* dissociative attachment of a free electron to SiHFClI (gas phase, products SiHClI⁻ and F): CCSD(T)//ωB97X-D3(BJ) (remark: not checked against measurements) 0 K thermochemical limit for the reaction 3.92 eV
* dissociative attachment of a free electron to CFI3 (gas phase, products CFI2⁻ and I): B2GP-PLYP-D3(BJ)//ωB97X-D3(BJ) (remark: not checked against measurements) 0 K thermochemical limit for the reaction -0.58 eV
* gas-phase dissociative ionization e⁻ + BMe(OEt) → B(OEt) + CH3⁺ + 2 e⁻: ωB97M-V//ωB97X-D3(BJ) (remark: not checked against measurements) 0 K thermochemical limit for the reaction 12.01 eV
* gas-phase dissociative electron attachment e⁻ + SiF2(OEt) → SiF2⁻ + OEt: PBE0-D3(BJ)//ωB97X-D3(BJ) (remark: not checked against measurements; a structure keeps a stray imaginary mode) 0 K thermochemical limit for the reaction 2.37 eV
* gas-phase electron-impact dissociative ionization TaF5(C2H4) + e⁻ → C2H4⁺ + TaF5 + 2e⁻: PBE0-D3(BJ)//ωB97X-D3(BJ) (remark: not checked against measurements) 0 K thermochemical limit for the reaction 10.61 eV
* loss of a neutral Pd atom on electron ionization of gaseous Pd(CO) to leave CO⁺ and 2 free electrons: PBE0-D3(BJ)//ωB97X-D3(BJ) (remark: not checked against measurements) 0 K thermochemical limit for the reaction 15.95 eV
* gas-phase electron-impact dissociative ionization TeBr(NH2) + e⁻ → NH2⁺ + TeBr + 2e⁻: CCSD(T)//ωB97X-D3(BJ) (remark: not checked against measurements) 0 K thermochemical limit for the reaction 13.42 eV
* gas-phase ion-pair formation e⁻ + Ta(iPr)Cl4 → Ta(iPr)Cl3⁺ (rearranged) + Cl⁻ + e⁻: ωB97M-V//ωB97X-D3(BJ) (remark: not checked against measurements) 0 K thermochemical limit for the reaction 6.81 eV
* gas-phase dissociative electron attachment e⁻ + Si(NMe2)2(OEt) → Si(NMe2)2 + OEt⁻: ωB97M-V//ωB97X-D3(BJ) (remark: not checked against measurements) 0 K thermochemical limit for the reaction 1.18 eV
* neutral loss of NH2 on electron ionization of gaseous TaCl(NH2) (products: TaCl⁺ + NH2 + 2 e⁻): PBE0-D3(BJ)//ωB97X-D3(BJ) (remark: not checked against measurements; a ground state's spin is unsure) 0 K thermochemical limit for the reaction 11.92 eV
* gas-phase dissociative electron attachment e⁻ + Ge(OH)(dmap) → Ge(dmap) + OH⁻, dmap: 1-dimethylamino-2-propoxo: B2GP-PLYP-D3(BJ)//ωB97X-D3(BJ) (remark: not checked against measurements) 0 K thermochemical limit for the reaction 2.66 eV
* neutral loss of OH on electron ionization of gaseous RuCl3(OH) (products: RuCl3⁺ + OH + 2 e⁻): B2GP-PLYP-D3(BJ)//ωB97X-D3(BJ) (remark: not checked against measurements) 0 K thermochemical limit for the reaction 12.06 eV